Computed values

With DFT (r2SCAN), we obtain for RbK(IO3)2 in P2_1/c a highest Γ-point phonon frequency without LO–TO splitting of 806 cm-1.
Calculations on CsAlMo2O8 (cesium aluminum molybdate) in P-3m1 with DFT (r2SCAN) yield a highest Γ-point phonon frequency without LO–TO splitting of 1015 cm-1.
With DFT (r2SCAN), we obtain for Sr2PdC3 in P-3m1 a highest Γ-point phonon frequency without LO–TO splitting of 1405 cm-1, a lowest optical phonon frequency of 26 cm-1 and a phonon ω_rms of 682 cm-1.
With DFT (r2SCAN), we obtain for LuTh2Si6 in P6/mmm a highest Γ-point phonon frequency without LO–TO splitting of 439 cm-1, a lowest optical phonon frequency of 63 cm-1 and a frequency of Lu vibrating in phase with its periodic images of 78 cm-1.
Calculations on CsInS2 in C2/c with r²SCAN+rVV10 yield a highest Γ-point phonon frequency without LO–TO splitting of 350 cm-1, a Raman shift of the strongest line from 120 to 400 cm⁻¹ of 293 cm-1, a differential Raman cross-section per unit volume of the most intense peak between 120 and 400 cm⁻¹ of 368.3 10⁻⁹ per cm and steradian, a total Raman dS/dΩ (non-LO modes, 120–400 cm⁻¹) of 1031.6 10⁻⁹ per cm and steradian and an integrated intensity of the strongest Raman peak between 120 and 400 cm⁻¹ relative to the whole spectrum of 27 %.
Calculations on SrCu2Si2 in I4/mmm with DFT (r2SCAN) yield a highest Γ-point phonon frequency without LO–TO splitting of 331 cm-1, a lowest optical phonon frequency of 93 cm-1 and a phonon ω_rms of 204 cm-1.
Calculations on LiNbO3-type zinc metatitanate with DFT (r2SCAN) yield a highest Γ-point phonon frequency without LO–TO splitting of 783 cm-1, a Raman shift of the strongest line from 120 to 400 cm⁻¹ of 279 cm-1, a differential Raman cross-section per unit volume of the most intense peak between 120 and 400 cm⁻¹ of 803.6 10⁻⁹ per cm and steradian, a total Raman dS/dΩ (non-LO modes, 120–400 cm⁻¹) of 2636.7 10⁻⁹ per cm and steradian and an integrated intensity of the strongest Raman peak between 120 and 400 cm⁻¹ relative to the whole spectrum of 18 %.
With DFT (r2SCAN), we obtain for double perovskite Ba2ScNbO6 a highest Γ-point phonon frequency without LO–TO splitting of 794 cm-1, a differential Raman cross-section per unit volume of the most intense peak between 120 and 400 cm⁻¹ of 0.0 10⁻⁹ per cm and steradian and a total Raman dS/dΩ (non-LO modes, 120–400 cm⁻¹) of 0.0 10⁻⁹ per cm and steradian.